compound & symmetry & system & theory & result \\
\hline
CdIn$_{4}$As$_{4}$Se & R3m & - & r2SCANh & calculated electronic band gap 0.54 eV \\
HgCd$_{8}$Be$_{7}$O$_{16}$ & I$\bar{4}$ & - & r2SCANh & calculated electronic band gap 1.95 eV \\
ZnZrNb$_{2}$O$_{8}$ & P2 & - & r2SCAN & B$_{0}$ 166 GPa \\
La3Ge2Si2 & C2/m & - & r2SCAN & volume per atom 25.1 Å^3/atom \\
HfTiRe & P4/nmm & - & r2SCAN & B$_{0}$ 157 GPa \\
YBrF$_{2}$ & P2$_{1}$/m & - & r2SCAN & magnetization M 0.00 μB/atom \\
1T-lithium titanium disulfide (10$\bar{1}$2) surface & - & - & r2SCAN & r²SCAN ΔE$_{ads}$(H) 0.81 eV \\
ZrPd6Bi & P4/mmm & interstitial B & r2SCAN & E$_{b}$ of one added B atom -0.30 eV; V(host + one B atom) − V(host) 11.3 Å^3; difference in total cell magnetic moment (with minus without one interstitial B atom) 0.00 μ_B \\
Pd$_{4}$Ag (01$\bar{1}$8) surface & R$\bar{3}$m & - & r2SCAN & γ$_{surf}$ 1.47 J/m^2 \\
Zr$_{5}$NiSb$_{3}$ (11$\bar{2}$0) surface & P6$_{3}$/mcm & treated as non-magnetic & PBEsol & γ$_{surf}$ 1.57 J/m^2 \\
Ba$_{5}$YO$_{6}$ & C2/m & - & r2SCAN & formation energy per atom -2.85 eV/atom \\
HoMn$_{2}$Ge$_{2}$ & I4/mmm & - & r2SCAN & degree of elongation of the equilibrium particle shape 1; ECS flatness 1.34; weighted surface energy of the Wulff shape 1.09 J/m^2; energy of formation of a 5 nm nanocrystal -0.415 eV/atom; contribution of {001} to the surface area of the equilibrium crystal shape (ECS) 0.9 % \\
ScInSe$_{2}$ & R$\bar{3}$m & strontium replacing scandium & the study of a defect (r2SCAN+rVV10, against HSE06's band edges) & E$_{form}$ (mid-gap Fermi level, growth conditions favoring the defect) 0.56 eV \\
NbNi$_{2}$Se$_{3}$ & P2$_{1}$/m & - & PBEsol & volume per atom 19.0 Å^3/atom \\
rock-salt lead polonide & - & - & HSE06 & calculated E$_{g}$^dir 0.67 eV \\
hexagonal gallium telluride (0001) surface & P6$_{3}$/mmc & - & r2SCAN+rVV10 & γ$_{surf}$ 0.12 J/m^2 \\